First-principles data

crystal & case & method & remark & result \\
\hline
hexagonal GaN & pair made of a B-on-Ga substitution and a Mg-on-Ga substitution, charge -1, C1 symmetry, local vibrational mode: the 7th highest of 8, in a phonon gap & r2SCAN & its lab check passed, but had no case like this & Δω$_{harm}$ (¹¹B→¹⁰B at defect B) 4.5 cm⁻¹ \\
L21 ScNi$_{2}$In & relaxed using the r2SCAN functional & r2SCAN + SOC & - & mean Fermi velocity v$_{F}$ 5.36 ×10⁵ m/s \\
free-standing ZrO$_{2}$ slab (parent phase: polar orthorhombic Pca21, orientation: (101), cation layers: 8) & polar axis: c, adsorbed H$_{2}$O: 3 per face, cell area: 37 Å² & r2SCAN+rVV10 & not checked against measurements; it may have no barrier to the lower form; only metastable & effective coordination number (ECN) in cation layer 1, counting from the positively polarised face 6.8; effective coordination number (ECN) in cation layer 2, counting from the positively polarised face 6.7; effective coordination number (ECN) in cation layer 3, counting from the positively polarised face 6.6; effective coordination number (ECN) in cation layer 4, counting from the positively polarised face 6.5; effective coordination number (ECN) in cation layer 5, counting from the positively polarised face 6.6; effective coordination number (ECN) in cation layer 6, counting from the positively polarised face 6.4 \\
Mo(110), with half a layer of O in threefold hollows (2×1) & N atom (bonded to 3 H, and to Mo of the surface) of intact adsorbed NH3, coverage 0.89 per nm² & PBEsol ΔSCF on r2SCAN+rVV10 geometries & - & binding energy of the N 1s photoemission line (zero at the Fermi level, calibrated using one measured line) 400.22 eV \\